Calculated properties

| Formula | Symmetry | Case | Method | Result |
|---|---|---|---|---|
| Ca₂(Se₂O₅)(SeO₃) | #2 | at T = 300 K | r2SCAN | cubic anharmonicity of the forces at classical thermal amplitudes as a percentage of the harmonic term 16; four-phonon share of heat-carrying phonon scattering in per cent 17; percentage contribution of tunneling to thermal conductivity 22 |
| BaCu₂SnSeS₃ | #1 | at T = 300 K | r2SCAN+rVV10 | cubic anharmonicity of the forces at classical thermal amplitudes as a percentage of the harmonic term 23; four-phonon share of heat-carrying phonon scattering in per cent 9; percentage contribution of tunneling to thermal conductivity 9 |
| Cs2SnGe3O9 | P63/m | at 600 K | r2SCAN | cubic anharmonicity of the forces at classical thermal amplitudes as a percentage of the harmonic term 23; four-phonon share of heat-carrying phonon scattering in per cent 31; percentage contribution of tunneling to thermal conductivity 49 |
| BaSrCu₂O₄ | #38 | at T = 300 K | r2SCAN | cubic anharmonicity of the forces at classical thermal amplitudes as a percentage of the harmonic term 19; four-phonon share of heat-carrying phonon scattering in per cent 11; percentage contribution of tunneling to thermal conductivity 7 |
| BaWO₄-II | - | at T = 300 K | r2SCAN | cubic anharmonicity of the forces at classical thermal amplitudes as a percentage of the harmonic term 14; four-phonon share of heat-carrying phonon scattering in per cent 12; percentage contribution of tunneling to thermal conductivity 33 |
| Rb₂WS₄ | #62 | at T = 300 K | r2SCAN+rVV10 | cubic anharmonicity of the forces at classical thermal amplitudes as a percentage of the harmonic term 18; four-phonon share of heat-carrying phonon scattering in per cent 23; percentage contribution of tunneling to thermal conductivity 31 |
| Ag2GaBSe4 | I-4 | at 300 K | r2SCAN | cubic anharmonicity of the forces at classical thermal amplitudes as a percentage of the harmonic term 20; four-phonon share of heat-carrying phonon scattering in per cent 26; percentage contribution of tunneling to thermal conductivity 22 |
| Gd₃NiAlS₇ | #173 | at T = 600 K | r2SCAN | cubic anharmonicity of the forces at classical thermal amplitudes as a percentage of the harmonic term 24; four-phonon share of heat-carrying phonon scattering in per cent 9; percentage contribution of tunneling to thermal conductivity 25 |
| hexagonal BaAl₂O₄ | #173 | at T = 300 K | r2SCAN | cubic anharmonicity of the forces at classical thermal amplitudes as a percentage of the harmonic term 15; four-phonon share of heat-carrying phonon scattering in per cent 17; percentage contribution of tunneling to thermal conductivity 67 |
| CaPdPt₂O₆ | #65 | at T = 600 K | r2SCAN | cubic anharmonicity of the forces at classical thermal amplitudes as a percentage of the harmonic term 18; four-phonon share of heat-carrying phonon scattering in per cent 10; percentage contribution of tunneling to thermal conductivity 1 |
| SrYCuTe₂Se | #63 | at T = 300 K | r2SCAN+rVV10 | cubic anharmonicity of the forces at classical thermal amplitudes as a percentage of the harmonic term 21; four-phonon share of heat-carrying phonon scattering in per cent 11; percentage contribution of tunneling to thermal conductivity 10 |
| Cs2Pt3S4 | Fmmm | at 300 K | r2SCAN+rVV10 | cubic anharmonicity of the forces at classical thermal amplitudes as a percentage of the harmonic term 20; four-phonon share of heat-carrying phonon scattering in per cent 13; percentage contribution of tunneling to thermal conductivity 2 |
| InGaWO₆ | #163 | at T = 600 K | r2SCAN | cubic anharmonicity of the forces at classical thermal amplitudes as a percentage of the harmonic term 21; four-phonon share of heat-carrying phonon scattering in per cent 8; percentage contribution of tunneling to thermal conductivity 21 |
| SrLaMnTaO₆ | #7 | at T = 300 K | r2SCAN+U | cubic anharmonicity of the forces at classical thermal amplitudes as a percentage of the harmonic term 15; four-phonon share of heat-carrying phonon scattering in per cent 7; percentage contribution of tunneling to thermal conductivity 15 |
| SnBSe₃ | #1 | at T = 600 K | r2SCAN+rVV10 | cubic anharmonicity of the forces at classical thermal amplitudes as a percentage of the harmonic term 24; four-phonon share of heat-carrying phonon scattering in per cent 16; percentage contribution of tunneling to thermal conductivity 24 |
| half-Heusler HfRhBi | - | at T = 600 K | r2SCAN | cubic anharmonicity of the forces at classical thermal amplitudes as a percentage of the harmonic term 19; four-phonon share of heat-carrying phonon scattering in per cent 7; percentage contribution of tunneling to thermal conductivity 1 |
| Mg₃Al₁₄O₂₄ | #8 | at T = 600 K | r2SCAN | cubic anharmonicity of the forces at classical thermal amplitudes as a percentage of the harmonic term 17; four-phonon share of heat-carrying phonon scattering in per cent 5; percentage contribution of tunneling to thermal conductivity 17 |
| Cd₃ZnTe₄ | #215 | at T = 300 K | r2SCAN+rVV10 | cubic anharmonicity of the forces at classical thermal amplitudes as a percentage of the harmonic term 23; four-phonon share of heat-carrying phonon scattering in per cent 27; percentage contribution of tunneling to thermal conductivity 3 |
| CaZnGe2N4 | I-4 | at 300 K | r2SCAN | cubic anharmonicity of the forces at classical thermal amplitudes as a percentage of the harmonic term 14; four-phonon share of heat-carrying phonon scattering in per cent 6; percentage contribution of tunneling to thermal conductivity 2 |
| scheelite SrWO₄ | - | at T = 600 K | r2SCAN | cubic anharmonicity of the forces at classical thermal amplitudes as a percentage of the harmonic term 20; four-phonon share of heat-carrying phonon scattering in per cent 12; percentage contribution of tunneling to thermal conductivity 21 |
| MgV₂O₆ | #15 | at T = 300 K | r2SCAN | cubic anharmonicity of the forces at classical thermal amplitudes as a percentage of the harmonic term 16; four-phonon share of heat-carrying phonon scattering in per cent 24; percentage contribution of tunneling to thermal conductivity 14 |
| FeB-type TiSi | #62 | at T = 300 K | r2SCAN | cubic anharmonicity of the forces at classical thermal amplitudes as a percentage of the harmonic term 13; four-phonon share of heat-carrying phonon scattering in per cent 2; percentage contribution of tunneling to thermal conductivity 0.00 |
| La4O4S3 | Amm2 | at 600 K | r2SCAN | cubic anharmonicity of the forces at classical thermal amplitudes as a percentage of the harmonic term 23; four-phonon share of heat-carrying phonon scattering in per cent 9; percentage contribution of tunneling to thermal conductivity 10 |
| MgCrF4 | C2/c | at 300 K | r2SCAN+U | cubic anharmonicity of the forces at classical thermal amplitudes as a percentage of the harmonic term 20; four-phonon share of heat-carrying phonon scattering in per cent 16; percentage contribution of tunneling to thermal conductivity 11 |
| Ni₂FeRhO₆ | #146 | at T = 600 K | r2SCAN+U | cubic anharmonicity of the forces at classical thermal amplitudes as a percentage of the harmonic term 22; four-phonon share of heat-carrying phonon scattering in per cent 6; percentage contribution of tunneling to thermal conductivity 8 |
| ZrGeTeSe₃ | #36 | at T = 300 K | r2SCAN+rVV10 | cubic anharmonicity of the forces at classical thermal amplitudes as a percentage of the harmonic term 17; four-phonon share of heat-carrying phonon scattering in per cent 4; percentage contribution of tunneling to thermal conductivity 1 |
| CaV₄O₉ | #85 | at T = 600 K | r2SCAN+U | cubic anharmonicity of the forces at classical thermal amplitudes as a percentage of the harmonic term 22; four-phonon share of heat-carrying phonon scattering in per cent 11; percentage contribution of tunneling to thermal conductivity 15 |
| NiFe₂(PO₄)₂ | #14 | at T = 300 K | r2SCAN+U | cubic anharmonicity of the forces at classical thermal amplitudes as a percentage of the harmonic term 13; four-phonon share of heat-carrying phonon scattering in per cent 6; percentage contribution of tunneling to thermal conductivity 6 |
| In₃AsP₂ | #9 | at T = 300 K | r2SCAN+rVV10 | cubic anharmonicity of the forces at classical thermal amplitudes as a percentage of the harmonic term 18; four-phonon share of heat-carrying phonon scattering in per cent 28 |
| In₆IrO₁₂ | #148 | at T = 300 K | r2SCAN | cubic anharmonicity of the forces at classical thermal amplitudes as a percentage of the harmonic term 15; four-phonon share of heat-carrying phonon scattering in per cent 26; percentage contribution of tunneling to thermal conductivity 15 |
| CuWO₃F₂ | #11 | at T = 300 K | r2SCAN | cubic anharmonicity of the forces at classical thermal amplitudes as a percentage of the harmonic term 14; four-phonon share of heat-carrying phonon scattering in per cent 15; percentage contribution of tunneling to thermal conductivity 12 |
| ScWO₄ | #65 | at T = 600 K | r2SCAN+U | cubic anharmonicity of the forces at classical thermal amplitudes as a percentage of the harmonic term 21; four-phonon share of heat-carrying phonon scattering in per cent 10; percentage contribution of tunneling to thermal conductivity 6 |